{"compound": "VNbC₂", "space_group": "R3̄m, no. 166", "method": "PBEsol", "energy of formation [eV per atom]": -0.53}
{"compound": "t-ZrO₂", "system": "[100] axis strained uniaxially by -1.6%", "method": "PBEsol", "static permittivity": 54.7, "lab value": "unstrained ZrO2 (tetragonal, P42/nmc): static permittivity = 26 (ceramic, 298 K, at 100 kHz)"}
{"compound": "Zr₄AlCd", "space_group": "P6̄m2, no. 187", "method": "PBEsol", "volume [Å³ per atom]": 20.7}
{"compound": "SnSi₄C₅", "space_group": "R3m, no. 160", "method": "r²SCAN", "energy of formation [eV per atom]": -0.02}
{"compound": "MnMoSi₂", "space_group": "P2₁, no. 4", "method": "MACE-MPA-0 (machine-learned potential)", "remark": "without LO-TO splitting", "top optical phonon [cm⁻¹]": 419}
{"compound": "CsCl-type PdZn", "method": "LDA", "remark": "without LO-TO splitting", "top optical phonon [cm⁻¹]": 207}
{"compound": "Li2InAl", "space_group": "Fm-3m", "method": "PET-MAD-S 1.6 (machine-learned potential)", "volume [Å³ per atom]": 17.3}
{"compound": "GaSn₃", "space_group": "Fm3̄m, no. 225", "system": "with the lattice vectors of GaPb₃", "method": "revPBE", "remark": "doubtful", "density of states within about 0.2 eV of the Fermi level [states/eV per atom]": 0.710, "mean Fermi velocity [10⁵ m/s]": 8.704}
{"compound": "Ni₂AgSn", "space_group": "Fm3̄m, no. 225", "system": "+3.6% biaxial strain parallel to (110)", "method": "PBEsol", "density of states within about 0.2 eV of the Fermi level [states/eV per atom]": 0.579, "mean Fermi velocity [10⁵ m/s]": 6.005, "energy relative to the unstrained cell [meV/atom]": 24.03, "mean in-plane stress, positive in tension [GPa]": 7.039}
{"compound": "L12 PtNi₃", "space_group": "Pm3̄m, no. 221", "system": "with the lattice vectors of PtCu₃", "method": "PBE", "mean distance to the nearest neighbour [Å]": 2.636, "mean distance from the Ni site to its 12 nearest neighbours [Å]": 2.636}
{"compound": "GeSi₃O₈", "space_group": "C2/m, no. 12", "method": "r²SCAN", "theoretical band gap [eV]": 4.33}
{"compound": "Ga₄P₃Sb", "space_group": "Amm2, no. 38", "method": "PBE0", "theoretical band gap [eV]": 1.59}
{"compound": "RuPb₂TaO₆", "space_group": "Fm3̄m, no. 225", "system": "-1% biaxial strain parallel to (111)", "method": "PET-OMat-S (machine-learned potential)", "volume [Å³ per atom]": 13.0}
{"compound": "CeYCo₄Si₄", "space_group": "C2/m, no. 12", "system": "+1% biaxial strain parallel to (001)", "method": "rVV10", "remark": "doubtful", "density of states within about 0.2 eV of the Fermi level [states/eV per atom]": 0.786}
{"compound": "K₂OsCl₄Br₂", "space_group": "Imm2, no. 44", "method": "MACE-MPA-0 (machine-learned potential)", "volume [Å³ per atom]": 30.0}
{"compound": "VReS₂Se₂", "system": "freestanding sheet", "method": "PBEsol", "energy of formation [eV per atom]": -0.73}